Calculated properties

amorphous indium zinc oxide with an atomic In:Zn ratio of 2:1, Zn atom (neighbours O at 1.87, 1.94 and 2.00 Å; nearest metal In at 2.96 Å; 2.36 Å from the defect) at an O vacancy with one H 2.7 Å away (charge 0; as H on metal; the missing O was bonded to 3 In; the metals nearest to the vacant site are In at 1.7 Å, Zn at 2.4 Å, In at 2.5 Å, Zn at 2.5 Å and Zn at 3.2 Å) by LAK on r²SCAN geometries (remark: not checked against measurements; a learned potential made the glass; the structure isn't a minimum in HSE06; it may ionize in a larger cell; the isotropic part lacks core polarization; this form is never the stable one in HSE06) => zinc-67 isotropic hyperfine constant -19.3 MHz, ⁶⁷Zn hyperfine principal value (smallest in magnitude) -12.0 MHz, intermediate-magnitude principal component of the zinc-67 hyperfine interaction -20.3 MHz, ⁶⁷Zn hyperfine principal value (largest in magnitude) -25.5 MHz
amorphous InGaZnO4 of low density (5.24 g/cm³), Zn atom (neighbours O at 1.96, 2.00, 2.01 and 2.06 Å; nearest metal In at 3.00 Å; 5.05 Å from the defect) at an O vacancy holding one H (charge 0; as H on metal; the missing O was bonded to 2 In and 1 Ga; nearest metals Ga at 1.9 Å, In at 2.3 Å, In at 2.4 Å, In at 2.9 Å and Ga at 3.2 Å) by LAK on r²SCAN geometries (remark: not checked against measurements; a learned potential made the glass; the isotropic part lacks core polarization; this form is never the stable one in HSE06) => zinc-67 isotropic hyperfine constant 27.0 MHz, ⁶⁷Zn hyperfine principal value (smallest in magnitude) 25.7 MHz, intermediate-magnitude principal component of the zinc-67 hyperfine interaction 25.9 MHz, ⁶⁷Zn hyperfine principal value (largest in magnitude) 29.3 MHz
amorphous In-Zn oxide (In:Zn = 1:3), Zn atom (neighbours O at 1.96, 1.99 and 2.04 Å; nearest metal Zn at 2.79 Å; 5.29 Å from the defect) with the most spin in its sphere at an O vacancy holding one H (charge 0; as H on metal; the missing O was bonded to 4 Zn; nearest metals Zn at 1.9 Å, Zn at 2.1 Å, Zn at 2.1 Å, Zn at 2.7 Å and Zn at 3.3 Å) by r²SCAN (remark: not checked against measurements; a learned potential made the glass; the structure isn't a minimum in HSE06; it may ionize in a larger cell; the isotropic part lacks core polarization; this form is never the stable one in HSE06) => zinc-67 isotropic hyperfine constant 409 MHz, ⁶⁷Zn hyperfine principal value (smallest in magnitude) 399 MHz, intermediate-magnitude principal component of the zinc-67 hyperfine interaction 399 MHz, ⁶⁷Zn hyperfine principal value (largest in magnitude) 429 MHz
amorphous gallium zinc oxide with an atomic Ga:Zn ratio of 2:1, Zn atom (neighbours O at 1.96, 1.99 and 2.36 Å; nearest metal Zn at 2.86 Å; 1.81 Å from the defect) with the most spin in its sphere at an O vacancy (charge +1; the missing O was bonded to 2 Ga and 2 Zn; nearest metals Zn at 1.8 Å, Zn at 1.8 Å, Ga at 2.1 Å, Ga at 2.4 Å and Ga at 3.5 Å) by r²SCAN (remark: not checked against measurements; a learned potential made the glass; the isotropic part lacks core polarization; this form is never the stable one in HSE06) => zinc-67 isotropic hyperfine constant 466 MHz, ⁶⁷Zn hyperfine principal value (smallest in magnitude) 455 MHz, intermediate-magnitude principal component of the zinc-67 hyperfine interaction 459 MHz, ⁶⁷Zn hyperfine principal value (largest in magnitude) 484 MHz
amorphous indium zinc oxide with an atomic In:Zn ratio of 1:2, Zn atom (neighbours O at 1.92, 1.94 and 1.97 Å; nearest metal Zn at 2.75 Å; 1.89 Å from the defect) at an O vacancy with one H 2.7 Å away (charge 0; as H on metal; the missing O was bonded to 1 In and 3 Zn; the metals nearest to the vacant site are Zn at 1.8 Å, Zn at 1.9 Å, Zn at 1.9 Å, In at 2.6 Å and In at 2.9 Å) by r²SCAN (remark: not checked against measurements; a learned potential made the glass; it may ionize in a larger cell; the isotropic part lacks core polarization; this form is never the stable one in HSE06) => zinc-67 isotropic hyperfine constant 116 MHz, ⁶⁷Zn hyperfine principal value (smallest in magnitude) 106 MHz, intermediate-magnitude principal component of the zinc-67 hyperfine interaction 108 MHz, ⁶⁷Zn hyperfine principal value (largest in magnitude) 133 MHz
amorphous gallium zinc oxide with an atomic Ga:Zn ratio of 1:2, Zn atom (neighbours O at 1.92, 1.94, 1.99 and 2.05 Å; nearest metal Zn at 2.72 Å; 4.99 Å from the defect) at an O vacancy holding one H (charge 0; as H on metal; the missing O was bonded to 1 Ga and 3 Zn; nearest metals Ga at 1.7 Å, Zn at 2.0 Å, Zn at 2.8 Å, Zn at 3.1 Å and Ga at 3.5 Å) by LAK on r²SCAN geometries (remark: not checked against measurements; a learned potential made the glass; the structure isn't a minimum in HSE06; it may ionize in a larger cell; the isotropic part lacks core polarization; this form is never the stable one in HSE06) => zinc-67 isotropic hyperfine constant 17.7 MHz, ⁶⁷Zn hyperfine principal value (smallest in magnitude) 17.2 MHz, intermediate-magnitude principal component of the zinc-67 hyperfine interaction 17.4 MHz, ⁶⁷Zn hyperfine principal value (largest in magnitude) 18.5 MHz
amorphous Ga-Zn oxide (Ga:Zn = 1:5), Zn atom (neighbours O at 1.94, 1.95 and 1.96 Å; nearest metal Zn at 2.51 Å; 2.25 Å from the defect) with the most spin in its sphere at an O vacancy holding one H (charge 0; as H on metal; the missing O was bonded to 5 Zn; nearest metals Zn at 2.0 Å, Zn at 2.2 Å, Zn at 2.2 Å, Zn at 2.4 Å and Zn at 2.5 Å) by r²SCAN (remark: not checked against measurements; a learned potential made the glass; it may ionize in a larger cell; the isotropic part lacks core polarization; this form is never the stable one in HSE06) => zinc-67 isotropic hyperfine constant 308 MHz, ⁶⁷Zn hyperfine principal value (smallest in magnitude) 296 MHz, intermediate-magnitude principal component of the zinc-67 hyperfine interaction 299 MHz, ⁶⁷Zn hyperfine principal value (largest in magnitude) 327 MHz
a-InGaZnO (In:Ga:Zn = 1:1:2), Zn atom (neighbours O at 1.96 and 2.01 Å; H at 1.63 Å; nearest metal Zn at 2.64 Å; 1.63 Å from the defect) at an O vacancy with one H 2.1 Å away (charge 0; as H on metal; the missing O was bonded to 1 In, 1 Ga and 2 Zn; the metals nearest to the vacant site are Zn at 1.6 Å, Zn at 1.9 Å, In at 2.2 Å, Ga at 3.0 Å and Ga at 3.5 Å) by HSE06 on r²SCAN geometries (remark: not checked against measurements; a learned potential made the glass; it may ionize in a larger cell; the isotropic part lacks core polarization; this form is never the stable one in HSE06) => zinc-67 isotropic hyperfine constant 182 MHz, ⁶⁷Zn hyperfine principal value (smallest in magnitude) 169 MHz, intermediate-magnitude principal component of the zinc-67 hyperfine interaction 169 MHz, ⁶⁷Zn hyperfine principal value (largest in magnitude) 206 MHz
a-InGaZnO (In:Ga:Zn = 1:2:1), Zn atom (neighbours O at 2.01, 2.02, 2.03 and 2.07 Å; nearest metal Ga at 2.73 Å; 2.53 Å from the defect) at an O vacancy holding one H (charge 0; as H on metal; the missing O was bonded to 2 Ga and 1 Zn; nearest metals Ga at 1.7 Å, Ga at 1.9 Å, Zn at 2.6 Å, Ga at 3.0 Å and Ga at 3.2 Å) by HSE06 on r²SCAN geometries (remark: not checked against measurements; a learned potential made the glass; it may ionize in a larger cell; the isotropic part lacks core polarization; this form is never the stable one in HSE06) => zinc-67 isotropic hyperfine constant 95.0 MHz, ⁶⁷Zn hyperfine principal value (smallest in magnitude) 88.0 MHz, intermediate-magnitude principal component of the zinc-67 hyperfine interaction 91.0 MHz, ⁶⁷Zn hyperfine principal value (largest in magnitude) 106 MHz